First-principles data

Task: estimate the LAK ΔSCF on r²SCAN geometries result for a Ga atom (neighbours O at 1.83, 1.86, 1.86 and 1.88 Å; nearest metal Zn at 3.03 Å) in non-crystalline InGaZnO4 formed by cooling at 270 kelvin per picosecond (no defects, quench #2) (remark: not checked against measurements; a learned potential made the glass).
Answer: Ga 2p XPS binding energy shift vs. the mean over Ga atoms in the defect-free film 0.20 eV